Simulation summary

Interstitial N next to a vacancy of Sc in Al3Sc in Pm-3m was studied in RPBE (remark: not checked against measurements), where its formation energy relative to the most stable N site in the extreme Al-rich limit, where a native defect has zero formation energy equals 0.00 eV, its formation energy relative to the most stable N site in the extreme Sc-rich limit, where a native defect has zero formation energy equals 2.03 eV and its formation energy relative to the most stable N site, at the midpoint of the chemical potential range equals 0.92 eV.
Cd on Ga's site next to Sn on Ga's site in wurtzite GaN in P63mc (charge +1, spin 1/2, about Cs symmetry, nucleus: Ga with 4 N at 1.94 to 1.95 Å, 4.35 Å from the atom with the most spin, mean of 2 alike) was studied in r²SCAN on HSE06 geometries (remark: the isotropic part lacks core polarization; in a test radical the isotropic part was over 25% off the all-electron value), where its ⁶⁹Ga isotropic hyperfine coupling equals -16.2 MHz and its anisotropic part (A∥ − a$_{iso}$)/2 of the ⁶⁹Ga hyperfine interaction equals 0.78 MHz.
AB-type thermal ALD of MoSi$_2$ on silicon-terminated hexagonal MoSi$_2$(10$\bar{1}$1) (A = MoO$_2$Br$_2$, B = SiH$_4$) (doses: 10 Pa for 2 s then 100 Pa for 10 s, with 5 s purges) was studied in a mean-field microkinetic model on rev-vdW-DF2 (worse than guessing on published processes) (remark: this model missed its lab check; some by-products' volatility is assumed; saturation is unsure, as dense layers rebuild the surface; no growth of MoSi2, with solid SiO2 favoured; that may be false, as this functional puts deposition too far uphill), where its net Mo atom uptake per ALD cycle at 400 °C equals 0.00 atoms/nm² and its net Si atom uptake per ALD cycle at 400 °C equals 0.00 atoms/nm².
An O atom (bonded to 1 In and 3 Zn; 2.81 Å from the defect) at interstitial H (charge -1; as H on metal; nearest metals Zn at 1.6 Å, Zn at 1.9 Å, In at 2.2 Å, Zn at 3.0 Å and Zn at 3.1 Å) in amorphous In-Zn oxide (In:Zn = 1:3) was studied in HSE06 on r²SCAN geometries (remark: such values missed their lab check; a learned potential made the glass; usually not the lowest form at this charge; the sign means little, as η is near 1), where its electric quadrupole coupling constant C_Q of the O-17 nucleus equals -2.08 MHz.
interstitial hydrogen close to the interface of a HfO$_2$/SiO$_2$ bilayer on (001)-oriented Si$_{0.5}$Ge$_{0.5}$ biaxially strained to the Si lattice constant (in amorphous SiO$_2$, 1.3 Å from interface 1, where the upper (001) face of Si$_{0.5}$Ge$_{0.5}$ meets SiO$_2$, in charge state +1 bonded to 1 Si, in charge state -1 to 1 Si) was studied in HISS (remark: one site in one model; shallow levels aren't counted; its rebonding leaves an atom further out short of a bond), where its stable charge state at the VBM of Si$_{0.5}$Ge$_{0.5}$ equals 1 e and its equilibrium charge state with E$_F$ at the conduction band edge of Si$_{0.5}$Ge$_{0.5}$ equals -1 e.
Within HSE06 on r²SCAN geometries, a Ga atom (bonded to 4 O; 3.93 Å from the defect) at an O vacancy (charge +2; the missing O was bonded to 2 Ga and 1 Zn; nearest metals Ga at 2.0 Å, Ga at 2.4 Å, Zn at 2.7 Å, Ga at 3.5 Å and Ga at 3.7 Å) in amorphous ternary oxide containing gallium and zinc in a mole ratio of 1 to 1 (remark: such values missed their lab check; a learned potential made the glass) is found to have a ⁷¹Ga quadrupole coupling constant (C_Q) of 25.9 MHz.
Within binary-encounter-Bethe (BEB) theory on G0W0 levels//ωB97X-D3(BJ), gaseous RuH(CO)3 (name: tricarbonylhydridoruthenium) (remark: not checked against measurements) is found to have a peak electron-impact TICS of 15.5 Å² and an electron energy at the ionization cross section maximum of 85 eV.
A struck N lattice atom in cubic BN in F$\bar{4}$3m (29.7 eV PKA bonded to 4 B, 184-atom supercell, 0 K, recoil along [0.17 -1 0.01], 48° from the direction to a bonded neighbor, impact parameter 0.6 Å relative to the N atom 3.6 Å ahead, single trajectory) was studied in r2SCAN (remark: not checked against measurements), where its trajectory's peak potential energy above that of the defect-free crystal equals 25.92 eV.
Within r2SCAN, an O atom (neighbours Zn at 1.91 Å (which has 3 O), Zn at 2.00 Å (5 O), Zn at 2.04 Å (4 O), Zn at 2.20 Å (5 O); 2.49 Å from the defect) at an O vacancy holding one H (charge +1; as H on metal; the missing O was bonded to 4 Zn; nearest metals Zn at 1.8 Å, Zn at 1.8 Å, Zn at 2.0 Å, Zn at 2.4 Å and Zn at 3.1 Å) in amorphous ternary oxide containing indium and zinc in a mole ratio of 1 to 2 (remark: such values missed their lab check; a learned potential made the glass) is found to have an electric quadrupole coupling constant C_Q of the O-17 nucleus of 2.77 MHz and an EFG tensor asymmetry of 0.32.
Within PBE0-D3(BJ)//ωB97X-D3(BJ), the gas-phase ion-pair formation e⁻ + Sn(NMe2)4 → Sn(NMe2)3⁻ + NMe2⁺ (rearranged) + e⁻ (remark: not checked against measurements) is found to have a thermochemical onset at 0 K of 5.94 eV.
Within r2SCAN, an indium-on-carbon substitution in hexagonal Ta$_2$AlC in P6$_3$/mmc is found to have an atomic magnetic moment of indium of 0 μB, a relaxation volume ΔV$_{rel}$ of 23.3 Å³, a minimum In-Ta distance of 2.49 angstrom and a minimum In-C distance of 3.09 angstrom.
Mg/Mo co-doped tetragonal ZrO$_2$ (P42/nmc) with 6.25% Mg and 6.25% Mo on the cation sites (fully relaxed, single Zr$_{28}$Mg$_2$Mo$_2$O$_{64}$ SQS) was studied in r²SCAN+rVV10, where its effective CN of Mg equals 5.4, its mean bond length around Mg equals 2.120 angstrom, its effective CN of Zr equals 6.6, its mean bond length around Zr equals 2.147 angstrom, its effective CN of Mo equals 4.1 and its mean bond length around Mo equals 1.812 angstrom.
Within B3LYP-D4/C-PCM, the wet-chemical oxidation of the Si-H bond in a Si(SiH$_3$)$_2$F-H cluster representing silicon by aqueous ClO⁻ (3 extra explicit H2O, [etchant] = 1 M, multistep oxidation pathway) (remark: this method missed its lab check; only the oxidant's O transfer was searched, and its Cl transfer may be much faster) is found to have a ΔG at 25 °C from the lower to the upper of the two points defining the ωB97M-V barrier of 34.0 kJ mol⁻¹.
Within r²SCAN-D4/SMD//B3LYP-D4, the aqueous cleavage of the Si-O bond of Si(OH)3-OSi(OH)2F (a cluster model of SiO2) by HF with H3O⁺ (3 further explicit waters, etchant at 1 mol/L, its parts already together, associative path) (remark: this method missed its lab check; in ωB97M-V/SMD it lies below a neighboring minimum, so is no barrier from that side) is found to have a Gibbs free energy of the second transition state (H transfer) relative to the separated reactants at 25 °C of 38.3 kJ mol⁻¹ and a ΔG(isolated reactants → TS3) at 25 °C with Si-O bond breaking and H transfer in TS3 of 40.2 kJ mol⁻¹.
Within HSE06 ΔSCF, an O atom (bonded to 2 Ga at 1.81 to 1.89 Å and 1 Zn at 1.92 Å; 3.8 Å from the defect's centre; 5.7 Å into the amorphous InGa3Zn2O8 from the other interface) at an O vacancy with added 2 H (charge +2; 5.9 Å into the amorphous InGa3Zn2O8 from the interface) in a stack of HfO$_2$ on InGa$_3$Zn$_2$O$_8$ (both amorphous) (remark: atoms' shifts narrowly missed their lab check; one small model of the interface; includes a wider rearrangement of the stack; atoms move off their sites; the passivant doesn't stay bonded at the defect) is found to have an O 1s BE shift vs. the same atom without the defect of -0.22 eV.
dissociation of adsorbed Rh(cyclo[CCHCHCHCH])(CH$_2$CHCHCH$_2$) into Rh(CH$_2$CHCHCH$_2$)* and cyclo[CCHCHCHCH]* on Rh(111) was studied in harmonic transition-state theory on RPBE//rev-vdW-DF2 (remark: an adsorbate's ring lies on the surface, and has nearly left its metal), where its log10 of the forward rate coefficient in s⁻¹ at 200 °C equals 2.4, its log10 of the forward rate coefficient in s⁻¹ at 300 °C equals 4.2 and its log10 of the forward rate coefficient in s⁻¹ at 400 °C equals 5.5.
Within LAK on r²SCAN geometries, an O atom (bonded to 3 In at 2.02 to 2.12 Å) in amorphous ternary oxide containing indium and zinc in a mole ratio of 2 to 1 (quenched sample no. 5, free of defects) (remark: such values missed their lab check; a learned potential made the glass) is found to have an electric quadrupole coupling constant C_Q of the O-17 nucleus of 4.35 MHz.
A C atom (in C4H10GaO3; bonded to 3 H and C) of the adsorbed product of the step O-GaEt2* + O3 → O-GaEt(CH2CH2-OOOH)* (earlier: GaEt3 binds at O-H and loses Et as C2H6) on (010) β-Ga$_2$O$_3$ hydroxylated to 5.8 bridging and 5.8 terminal OH/nm² (adsorbed at an areal density of 0.73/nm²) was studied in HSE06 ΔSCF on r²SCAN+rVV10 geometries (remark: not checked against measurements; the product may have lower forms), where its C 1s core-level shift with respect to C bound to 3 H and one C in gas-phase triethylgallium equals -0.71 eV.
Within r²SCAN+rVV10, the band of the Ge-O stretch of O bonded to Ge and Mo (one mode per cell) at the reacting site after the step MoO2Cl2 → MoO2Cl* + Cl* on p(2×2) buckled-dimer reconstruction of clean Ge(100) (1.3 nm² supercell) (remark: not checked against measurements; the product may have lower forms) is found to have an absolute IR intensity A per cell (E-field perpendicular to the surface) of 6.1 km/mol.
cubic ZrN in Fm$\bar{3}$m (pure shear stress on the (111) plane in the [1$\bar{1}$0] direction) was studied in PBEsol, where its true (Cauchy) shear stress when sheared by 21% equals 29.8 GPa, its true (Cauchy) shear stress when sheared by 24.5% equals 31.0 GPa, its true (Cauchy) shear stress when sheared by 28% equals 30.9 GPa and its true (Cauchy) shear stress when sheared by 31.5% equals 29.2 GPa.
Within r²SCAN ΔSCF on r²SCAN+rVV10 geometries, a surface Co atom (bonded to 9 Co, and to Cl and W of the adsorbate; 0.2 Å above the adsorbate-free surface's top heavy atom; one of 3 alike) beside intact adsorbed WCl5 on uncovered (0001) face of cobalt (adsorbed at an areal density of 1.19/nm²) (remark: its lab check passed, but had no case like this; its calibration, in a metal, may not carry over; about the mean of a spin-split line) is found to have a Co 2p3/2 binding energy (referenced to the Fermi level, calibrated to one measured line) of 778.28 eV.
the gas-phase ion-pair formation e⁻ + PMe2(NHtBu) → PMe2⁻ + NHtBu⁺ (rearranged) + e⁻ was studied in CCSD(T)//ωB97X-D3(BJ) (remark: not checked against measurements), where its thermochemical onset at 0 K equals 7.67 eV.
The reaction C5H5* + H* → CpH (ligand's removal by adsorbed hydrogen; following CpH → C5H5* + H*) on bare Ta(110) (1.23 nm² cell) was studied in rev-vdW-DF2//r²SCAN+rVV10 (remark: not checked against measurements), where its activation energy E$_a$ equals 1.07 eV and its energetic span δE, max(E$_j$ − E$_i$) with state j after state i, desorption included equals 3.85 eV.
O_i near the o-HfO$_2$(100)/a-SiO$_2$ interface (5.6 Å into the orthorhombic HfO2 from interface 2, bonded to 3 Hf + 1 O at charge 0, bonded to 3 Hf at charge -2) was studied in HISS (remark: one site in one model; the same calculation in HSE06 missed its lab check), where its (0/-2) charge transition level above the VBM of orthorhombic HfO$_2$ equals 2.96 eV.
A C atom (in a molecule with no bond to the surface; bonded to 3 H and C) of intact adsorbed Si(nPr)Cl3 on uncovered (111) face of copper (adsorbed at an areal density of 1.14/nm²) was studied in PBEsol ΔSCF on r²SCAN+rVV10 geometries (remark: its lab check passed, but had no case like this; at best metastable, as a reacted form is lower), where its C 1s binding energy (referenced to the Fermi level, calibrated to one measured line) equals 284.40 eV.
Within G0W0@ωB97X-D3(BJ)//ωB97X-D3(BJ), gaseous Hf(EtCp)(NMe2)2 (name: bis(dimethylamido)(ethylcyclopentadienyl)hafnium) (remark: not checked against measurements) is found to have an IE of occupied level 19, numbered from the top with degenerate levels merged of 17.9 eV, an IE of occupied level 20, numbered from the top with degenerate levels merged of 19.6 eV, an IE of occupied level 21, numbered from the top with degenerate levels merged of 20.3 eV, an IE of occupied level 22, numbered from the top with degenerate levels merged of 22.4 eV, an IE of occupied level 23, numbered from the top with degenerate levels merged of 24.6 eV and an IE of occupied level 24, numbered from the top with degenerate levels merged of 26.7 eV.
Within r2SCAN, the carbon-molybdenum pair (C$_{\mathrm{O}}$–Mo$_{\mathrm{In}}$) in bixbyite In$_2$O$_3$ (charge +3, on the In site with 6 O at 2.18 Å, atom: O with 1 C at 1.34 Å and 2 In at 2.19 to 2.45 Å, 1.3 Å from the defect) is found to have a ground-state q$_{Bader}$(O) of -1.26 e and a defect-induced change in the Bader charge on oxygen of 0.03 e.
CHOH* dissociating to HCO* + H* on Al/Cu-terminated θ-CuAl$_2$(101) was studied in harmonic transition-state theory on RPBE//rev-vdW-DF2, where its log10 of the forward rate coefficient in s⁻¹ at 200 °C equals 6.2, its log10 of the forward rate coefficient in s⁻¹ at 300 °C equals 7.4 and its log10 of the forward rate coefficient in s⁻¹ at 400 °C equals 8.3.
Within r²SCAN on HSE06 geometries, sulfur at a substitutional site in diamond (C) (charge -1, spin 1/2, about C2v symmetry, nucleus: C with 3 C at 1.44 to 1.54 Å and 1 S at 1.71 Å, 1.71 Å from the atom with the most spin, mean of 2 alike) (remark: probably depends on the cell's size; in a test radical the isotropic part was over 25% off the all-electron value) is found to have an isotropic ¹³C hyperfine coupling constant of 12.4 MHz and a dipolar part of the ¹³C hyperfine interaction, (A∥ − A$_{iso}$)/2 of 2.05 MHz.
Within r²SCAN with HSE06 band edges, interstitial Li in B4C in Cm (remark: the carriers may be the host's own; a lower state may be missing; a further charge may be stable) is found to have a stable dopant charge state q (the only one) of 1 e.
A barium-on-indium substitution in rhombohedral ZnInGaO$_4$ in R3m (ordered model, q = -1, n$_{def}$ = 1×10²⁰ cm⁻³, without phonon-carrier scattering) was studied in PBEsol (partly with r²SCAN force constants) + T-matrix and Boltzmann transport (remark: the same calculation in r2SCAN missed its lab check on dopants that give free carriers; the defect's scattering is probably a little low; the real, disordered material conducts heat much less well), where its mean phonon scattering rate at 0.5 THz due solely to defect-induced IFC changes equals 0.022 ns⁻¹, its mean phonon scattering rate at 1 THz due solely to defect-induced IFC changes equals 0.41 ns⁻¹, its mean phonon scattering rate at 1.5 THz due solely to defect-induced IFC changes equals 20 ns⁻¹, its mean phonon scattering rate at 2 THz due solely to defect-induced IFC changes equals 5.9 ns⁻¹, its mean phonon scattering rate at 3 THz due solely to defect-induced IFC changes equals 41 ns⁻¹ and its mean phonon scattering rate at 4 THz due solely to defect-induced IFC changes equals 45 ns⁻¹.
CH$_2$C(CH)CH$_2$ adsorbed on the Al-terminated Ni$_2$Al$_3$(10$\bar{1}$1) surface was studied in optB88-vdW//rev-vdW-DF2 (remark: the same calculation in rev-vdW-DF2 missed its lab check), where its formation energy w.r.t. CH$_4$(g) + H$_2$(g) equals 2.68 eV.